DFT results

formula  symmetry  case  theory  result
hexagonal Ti2AgZnGa2  P-6m2, no. 187  P = 12 GPa  r²SCAN  lowest optical phonon at the zone centre (negative if imaginary) 62.31 cm⁻¹
trigonal Ti4V2CN  P-3m1, no. 164  -  MACE-MPA-0 (machine-learned potential)  lowest optical phonon at the zone centre (negative if imaginary) -44.70 cm⁻¹
hexagonal Ti2RhPtGe2  P-6m2, no. 187  -  GGA-PBEsol  lowest optical phonon at the zone centre (negative if imaginary) 78.15 cm⁻¹
rhombohedral Zn6S3Se2Te  R3m, no. 160  -  PET-OMat-S (machine-learned potential)  lowest optical phonon at the zone centre (negative if imaginary) 30.67 cm⁻¹; mean lattice thermal conductivity at 300 K 7.511 W/(m K); lattice thermal conductivity across the c axis at 300 K 8.438 W/(m K); lattice thermal conductivity along the c axis at 300 K 5.656 W/(m K); mean lattice thermal conductivity at 300 K with a single isotope of each element 7.768 W/(m K)
Cd4SSe2Te  R3m  on the lattice of Hg4SSe2Te  PET-OMat-S (machine-learned potential)  lowest optical phonon at the zone centre (negative if imaginary) 27.87 cm⁻¹
tetragonal TiIrAl5  P4/mmm, no. 123  -  HSE  lowest optical phonon at the zone centre (negative if imaginary) 140.0 cm⁻¹
tetragonal MgCoGe  P4/nmm, no. 129  ε_biax = -0.75% in the (001) plane  HISS  lowest optical phonon at the zone centre (negative if imaginary) 158.7 cm⁻¹
rhombohedral V2CGa  R-3m, no. 166  -  GGA-PBEsol  lowest optical phonon at the zone centre (negative if imaginary) 131.2 cm⁻¹; resistivity from phonons at 300 K (in the basal plane) 19.90 μΩ cm; resistivity from phonons at 300 K (along c) 20.17 μΩ cm; electron-phonon coupling constant λ 0.324; electrons' mean free path at 300 K 6.478 nm